DFT results

| crystal | case | method | remark | initial-state contribution to the O 1s binding energy shift from the average over O atoms in the defect-free film [eV] | initial-state ΔBE(O 1s) vs. the same atom without the defect [eV] |
|---|---|---|---|---|---|
| In-Ga-Zn oxide (amorphous, 10:1:1 metal atomic ratio) | O atom (bonded to 3 In; 3.32 Å from the defect) at an O vacancy (charge +2; the missing O was bonded to 2 In and 2 Zn; nearest metals Zn at 2.2 Å, In at 2.3 Å, In at 2.5 Å, Zn at 2.5 Å and In at 3.4 Å) | r²SCAN | not checked against measurements; a learned potential made the glass; without the cell's charged background, about 0.2 eV higher per unit of positive charge; with the core hole its sign may differ | -0.24 | 0.16 |